Calculated properties

| Formula | Space group | Case | experiment | Method | Remark | Result |
|---|---|---|---|---|---|---|
| monoclinic InAl$_{2}$Sb$_{3}$ | Cc | - | - | r2SCAN+rVV10 | - | bulk elastic modulus 54 GPa |
| tetragonal ZnIn$_{2}$SiN$_{4}$ | I$\bar{4}$2m | - | - | AFQMC on cohesion (against r2SCAN) | - | ΔE$_{coh}$ (AFQMC − DFT) 0.09 eV/atom |
| orthorhombic LiV$_{4}$O$_{10}$ | Pmn2$_{1}$ | - | - | r2SCAN+U | - | maximum local magnetic moment 0.64 Bohr magnetons; magnetisation μ$_{0M}$ 0.00 T; min(E$_{non}$-FM) − E$_{FM}$ -9 meV per magnetic atom |
| orthorhombic Li$_{5}$TlCl$_{8}$ | Cmmm | - | - | r2SCAN meta-GGA | - | bulk elastic modulus 24 GPa |
| monoclinic Sc$_{2}$Mn$_{3}$Al | C2 | (20$\bar{1}$)-oriented surface | - | r2SCAN meta-GGA | - | work function φ 3.04 eV |
| trigonal SrCa$_{2}$Sb$_{2}$ | P$\bar{3}$m1 | - | - | r2SCAN meta-GGA | - | formation energy per atom -1.26 eV/atom |
| orthorhombic Ir4ZnB3 | Pmmm | - | - | r2SCAN meta-GGA | - | modulus of elasticity in shear 93 GPa; E 250 GPa |
| orthorhombic SrCaNb$_{2}$O$_{7}$ | Cmcm | - | - | r2SCAN meta-GGA | - | magnetization M 0.00 μB/atom |
| tetragonal SrS$_{2}$ | I4/mcm | - | - | diffusion Monte Carlo on cohesion (with LDA's fixed nodes) | - | DMC cohesive energy 4.14 eV/atom |
| monoclinic Li$_{5}$NbO$_{5}$ | C2/m | - | - | a fit to the RPA's screening (on r2SCAN's bands) | - | inverse screening radius 1.34 Å⁻¹ |
| cubic Ni$_{2}$TiO$_{4}$ | Fd$\bar{3}$m | - | - | r2SCAN meta-GGA | - | density ρ 5.29 g/cm^3; E$_{hull}$ (compound itself excluded from the hull) 0 meV/atom; cohesive energy (E$_{coh}$) 5.72 eV/atom |
| rhombohedral TeS$_{2}$ | R$\bar{3}$m | (0001)-oriented surface | - | r2SCAN+rVV10 | - | ionisation energy 6.15 eV |
| cubic Fe$_{2}$CoGa | F$\bar{4}$3m | - | - | r2SCAN+DMFT at 600 K with a fixed double counting, paramagnetic | - | charge gap of the paramagnetic DMFT solution 0.0 eV; largest equal-time local moment ⟨m_z²⟩^(1/2) from dynamical mean-field theory (DMFT) 2.69 Bohr magnetons; largest dynamically screened local magnetic moment along a single axis in the paramagnetic phase (DMFT) 2.43 Bohr magnetons |
| BaMg2Al2N4 | Cm | - | - | HSE06 hybrid DFT | - | computed direct band gap 3.57 eV |
| TiGeO3 | R-3 | - | - | GLLB-SC | - | band gap calculated with the GLLB-SC functional 1.99 eV |
| rhombohedral InSnTe | R$\bar{3}$m | - | - | r2SCAN+rVV10 | - | modulus of elasticity in shear 15 GPa; E 38 GPa |
| orthorhombic CdGaSbTe | Pmn2$_{1}$ | - | - | HSE06 hybrid DFT | - | formation energy per atom -0.39 eV/atom |
| tetragonal HoTiGe | P4/nmm | (001)-oriented surface | - | r2SCAN meta-GGA | - | surface energy σ 0.85 J m⁻² |
| orthorhombic Cr$_{2}$C | Pbcn | - | - | PBEsol+DMFT at 600 K with a fixed double counting, paramagnetic | - | charge gap of the paramagnetic DMFT solution 0.0 eV; ratio of the DMFT effective mass to the band mass 1.53; DMFT Sommerfeld coefficient C$_{el}$/T per formula unit 13.0 mJ/(mol K²); largest equal-time local moment ⟨m_z²⟩^(1/2) from dynamical mean-field theory (DMFT) 2.05 Bohr magnetons; largest dynamically screened local magnetic moment along a single axis in the paramagnetic phase (DMFT) 0.48 Bohr magnetons |
| Sm4Cd3 | I4/mmm | - | - | r2SCAN meta-GGA | 4f moments left out; the magnetic order is undecided | maximum local magnetic moment 0.27 Bohr magnetons; magnetisation μ$_{0M}$ 0.00 T; magnitude of the spin polarisation P at the Fermi energy 0.00 %; min(E$_{non}$-FM) − E$_{FM}$ -2 meV per magnetic atom |
| rhombohedral Fe$_{6}$Ga | R$\bar{3}$m | - | - | r2SCAN meta-GGA | - | maximum local magnetic moment 2.77 Bohr magnetons; magnetisation μ$_{0M}$ 2.13 T; magnitude of the spin polarisation P at the Fermi energy 22 %; min(E$_{non}$-FM) − E$_{FM}$ 68 meV per magnetic atom |
| CoFe3(PO4)4 | Pm | - | - | PBEsol+DMFT at 600 K | - | share of the density of states projected onto magnetic ions at the poorer edge of that gap 27 % |
| orthorhombic Ta$_{4}$NbRe$_{3}$ | Pmmm | - | - | r2SCAN meta-GGA | - | modulus of elasticity in shear 125 GPa; E 325 GPa |
| V4O7 | P-1 | - | - | the RPA on the spins' coupling (on r2SCAN+U's orbitals) | too small to rank the orders | RPA ferromagnetic stabilization energy 3 meV per magnetic atom |
| olivine-type Mg$_{2}$SnS$_{4}$ | - | - | - | r2SCAN meta-GGA | - | magnetization M 0.00 μB/atom |
| monoclinic LiNiO$_{2}$ | C2/m | - | - | r2SCAN+DMFT at 600 K | - | share of the density of states projected onto magnetic ions at the poorer edge of that gap 54 % |
| hexagonal C$_{6}$O$_{3}$N$_{6}$ | P6$_{3}$/m | (10$\bar{1}$0)-oriented surface | - | r2SCAN+D4 | - | surface energy σ 0.10 J m⁻² |
| δ-Al(OH)$_{3}$ | - | - | Al2O3(H2O)3 (gibbsite, P21/c): formation enthalpy -613.7 kcal/mol (298 K) | r2SCAN+rVV10 | - | formation energy per atom -1.93 eV/atom |
| tetragonal Li$_{2}$InAlS$_{4}$ | I$\bar{4}$ | - | - | r2SCAN meta-GGA | - | modulus of elasticity in shear 21 GPa; E 54 GPa |
| monoclinic Ni$_{5}$O$_{4}$(AsO$_{4}$)$_{2}$ | C2/m | - | - | r2SCAN+DMFT at 600 K | - | magnetic-ion contribution to the states at the poorer edge of the DMFT gap (0 if there is no gap or a wide band sets it) 0.00 % |
| monoclinic SrYScTe$_{4}$ | P2/m | - | - | the RPA on the volume (on r2SCAN's orbitals) | - | equilibrium volume V$_{0}$ within the random phase approximation (RPA) 33.91 Å³ per atom |
| MnFeAl | P63/mmc | - | - | r2SCAN meta-GGA | - | modulus of elasticity in shear 89 GPa; E 220 GPa |